DFT results

| Compound | Symmetry | Case | Theory | Remark | Result |
|---|---|---|---|---|---|
| D019 WCo3 | P63/mmc | Zn substituting for W, 25% Zn | TM | - | average DOS within approximately ±0.4 eV of the Fermi level 0.973 states/eV per atom; electron spin polarization in an energy window around E$_{F}$ -32.55 %; net spin magnetization integrated over the cell 7.674 μB; largest on-site spin moment 0.930 μB |
| YZr$_{3}$N$_{4}$ | Pm$\bar{3}$m, cubic | neutral $\mathrm{V_{Y}}$ center, 32-atom cell | DFT-HSE06 | - | average DOS within approximately ±0.4 eV of the Fermi level 0.203 states/eV per atom |
| Sc$_{4}$GeCBi | P2$_{1}$/m, monoclinic | $\mathrm{Cd_{Bi}}$ center, 1 in 4 | DFT-PBEsol | - | average DOS within approximately ±0.4 eV of the Fermi level 0.525 states/eV per atom |
| CaRh$_{2}$GaSi | I4mm, tetragonal | $\mathrm{Zn_{Si}}$ center, 1 in 5 | DFT-HSE06 | - | average DOS within approximately ±0.4 eV of the Fermi level 0.318 states/eV per atom |
| Sc$_{4}$O | C2/c, monoclinic | $\mathrm{Mo_{Sc}}$ center (14-fold site), 1 in 24 | DFT-PBEsol | - | average DOS within approximately ±0.4 eV of the Fermi level 1.214 states/eV per atom; electron spin polarization in an energy window around E$_{F}$ -3.53 %; net spin magnetization integrated over the cell 3.069 μB; largest on-site spin moment 0.112 μB |
| WC-type niobium mononitride | - | $\mathrm{Mo_{Nb}}$ center, 25% Mo | DFT-PBEsol | - | average DOS within approximately ±0.4 eV of the Fermi level 0.267 states/eV per atom |
| Zr5TiO8 | Cmmm | - | DFT-PBEsol | - | average DOS within approximately ±0.4 eV of the Fermi level 0.288 states/eV per atom; ΔE$_{mix}$ vs. I4/mmm Ti$_{3}$O$_{4}$ and I4/mmm Zr$_{3}$O$_{4}$ 13.62 meV/atom |
| Mo9NiSi6 | C2 | neutral Si vacancy (next to 8 Mo and 2 Si), 32-atom cell | DFT-HSE06 | - | average DOS within approximately ±0.4 eV of the Fermi level 0.411 states/eV per atom |
| HfVCo$_{4}$ | F$\bar{4}$3m, cubic | $\mathrm{Zr_{Hf}}$ center, 1 in 4 | DFT (LDA) | - | average DOS within approximately ±0.4 eV of the Fermi level 1.651 states/eV per atom; electron spin polarization in an energy window around E$_{F}$ -0.12 %; largest on-site spin moment 0.014 μB |
| Ta$_{2}$Hf$_{2}$C$_{3}$ | C2/m, monoclinic | - | DFT-r2SCAN | - | average DOS within approximately ±0.4 eV of the Fermi level 0.275 states/eV per atom |
| Mg$_{5}$Pd | P31m, trigonal | $\mathrm{Ni_{Pd}}$ center, 1 in 12 | DFT-PBEsol | - | average DOS within approximately ±0.4 eV of the Fermi level 0.390 states/eV per atom |
| ordered NbAs$_{0.375}$P$_{0.625}$ | Pmm2, orthorhombic | $\mathrm{Sb_{P}}$ center (site 3 of 5), 10% Sb | optB86b-vdW | - | average DOS within approximately ±0.4 eV of the Fermi level 0.306 states/eV per atom |
| CaLa$_{3}$Te$_{4}$ | Cmmm, orthorhombic | neutral $\mathrm{V_{Ca}}$ center, 32-atom cell | optB88-vdW | - | average DOS within approximately ±0.4 eV of the Fermi level 0.494 states/eV per atom |
| TaRu$_{5}$ | C2/c, monoclinic | neutral $\mathrm{Ta_{Ru}}$ center (next to 10 Ru and 2 Ta), 36-atom cell | DFT-r2SCAN | - | average DOS within approximately ±0.4 eV of the Fermi level 0.937 states/eV per atom |
| Hf$_{3}$Cu$_{4}$SiGe | P$\bar{6}$, hexagonal | - | r²SCAN-L | - | average DOS within approximately ±0.4 eV of the Fermi level 0.335 states/eV per atom; ΔE$_{mix}$ vs. P$\bar{6}$2m Hf$_{3}$Cu$_{4}$Si$_{2}$ and P$\bar{6}$2m Hf$_{3}$Cu$_{4}$Ge$_{2}$ -1.238 meV/atom |
| Mg$_{3}$ScNi$_{4}$ | P4/mmm, tetragonal | - | DFT-PBEsol | doubtful: the average over energy may be far from the value at the Fermi level itself, and can even change the other way | average DOS within approximately ±0.4 eV of the Fermi level 0.537 states/eV per atom |
| LaSc3Zn4 | P4/mmm | - | r²SCAN+SOC | - | average DOS within approximately ±0.4 eV of the Fermi level 0.833 states/eV per atom |
| TiMo2Al2 | P4/mbm | - | DFT-HSE06 | - | average DOS within approximately ±0.4 eV of the Fermi level 0.210 states/eV per atom |
| RuNi$_{3}$Si$_{8}$ | Fmmm, orthorhombic | - | rMS-RPBEl | - | average DOS within approximately ±0.4 eV of the Fermi level 0.215 states/eV per atom |
| Sc4Rh2PdZn | R-3m | Zr substituting for Sc (next to 1 Pd, 4 Rh and 3 Zn), 1 in 16 | DFT-r2SCAN | - | average DOS within approximately ±0.4 eV of the Fermi level 0.573 states/eV per atom |
| Ag$_{11}$CuSn$_{3}$Sb | Pmm2, orthorhombic | neutral $\mathrm{V_{Sn}}$ center (next to 12 Ag), 32-atom cell | vdW-DF2 | - | average DOS within approximately ±0.4 eV of the Fermi level 0.294 states/eV per atom |
| C15 YbIr$_{2}$ | - | - | r²SCAN+rVV10 | - | average DOS within approximately ±0.4 eV of the Fermi level 0.805 states/eV per atom |
| Ti$_{3}$MnFe$_{2}$ | P4/mmm, tetragonal | $\mathrm{Pt_{Fe}}$ center, 12.5% Pt | HISS | - | average DOS within approximately ±0.4 eV of the Fermi level 0.212 states/eV per atom; electron spin polarization in an energy window around E$_{F}$ -7.89 %; net spin magnetization integrated over the cell 0.558 μB; largest on-site spin moment 1.248 μB |
| Pt$_{7}$Cu | Fm$\bar{3}$m, cubic | $\mathrm{Cd_{Cu}}$ center, 1 in 4 | WC | - | average DOS within approximately ±0.4 eV of the Fermi level 1.128 states/eV per atom |